Simulation summary

crystal  space group  system  theory  remark  defect formation energy [eV]
AgPt4Ca  F-43m, #216  neutral interstitial H, 24-atom supercell, elemental reference states  HSE  doubtful: it includes the strain energy of another functional's geometry  0.29
BaNbP2O8  C2/m  neutral O interstitial, 36-atom cell, from the pure elements  r²SCAN  -  -3.15
Co2YP2  P-3m1, #164  neutral Co vacancy, 30-atom supercell, elemental reference states  AM05  doubtful: it includes the strain energy of another functional's geometry  1.94
Zn3Zr  Pm-3m, #221  neutral Zn vacancy, Zr-rich case, periodic cell with 32 atoms  LDA  doubtful: it includes the strain energy of another functional's geometry  1.43
Al2InNiIr2Ti3  Amm2, #38  neutral Al vacancy, 27-atom supercell, elemental reference states  GGA-PBEsol  -  3.20
Al3Ga2N4P  R3m, #160  neutral Al vacancy (site 2 of 3), 30-atom supercell, elemental reference states  HSE  doubtful: it includes the strain energy of another functional's geometry  0.72
W11V5  P4/mmm, #123  neutral W vacancy (site 4 of 4), V-rich case, periodic cell with 32 atoms  PET-OMAD-S (machine-learned potential)  -  3.59
Zn9CuRu2  P4/mmm, #123  neutral Ru antisite on the Zn site (site 3 of 4), 48-atom supercell, elemental reference states  GGA-PBEsol  -  1.35
RuTa2Si2  C2/m, #12  neutral Si vacancy, 30-atom supercell, elemental reference states  WC  doubtful: it includes the strain energy of another functional's geometry  3.51
GaIn2P2As  I-4m2, #119  neutral interstitial Li, 30-atom supercell, elemental reference states  HSE  doubtful: it includes the strain energy of another functional's geometry  0.42
Zr3Ta5C8  Cm  neutral C vacancy (site 6 of 8), 48-atom cell, from the pure elements  r²SCAN  -  0.91
Al2Ga3In2Sb7  Imm2, #44  neutral Ga vacancy (site 1 of 3), 28-atom supercell, elemental reference states  vdW-DF2  doubtful  1.79
Ga2Al2As3Sb  Cm  neutral Sb vacancy (site 1 of 2), 48-atom cell, from the pure elements  HSE  doubtful: it includes the strain energy of another functional's geometry  2.99
LaRu2GeN  Cmcm  neutral Ru vacancy, 30-atom cell, from the pure elements  HSE  doubtful: it includes the strain energy of another functional's geometry  1.63
HfBa2Se4  P21/m, #11  neutral interstitial Li, 28-atom supercell, elemental reference states  HSE  doubtful: it includes the strain energy of another functional's geometry  -0.08
Zn6MgSe5Te2  R3m, #160  neutral Zn vacancy (site 2 of 6), 42-atom supercell, elemental reference states  BEEF-vdW  doubtful: it includes the strain energy of another functional's geometry  1.35